DFT results

formula	theory	DOS near EF (about ±0.2 eV) [states/eV per atom]
CuAl2-type AgIn₂	r2SCAN	0.395